Calculated properties

[PET-OMat-S (machine-learned potential)] monoclinic Pd5Sn (C2/m): B_0 = 153 GPa
[DFT (PBEsol)] monoclinic ordered CuIn0.5Al0.5O2 (P2/m): B_0 = 155 GPa
[DFT (PBEsol)] Ba2PdGa (R3m): B_0 = 17 GPa
[DFT (PBEsol)] InAlSn2 (P4/mmm): B_0 = 51 GPa
[PET-OMAD-S+D3(BJ) (machine-learned potential)] cubic MgRhTiTl (F-43m): B_0 = 139 GPa
[PET-MAD-S 1.6 (machine-learned potential)] monoclinic BeMgPbSnTe4 (P2/m): B_0 = 47 GPa
[DFT (PBEsol)] orthorhombic Ca6HfS3Se5 (Fmm2): B_0 = 49 GPa
[DFT (PBEsol)] tetragonal Mo2Ru4SiTi5 (I4/mmm): B_0 = 224 GPa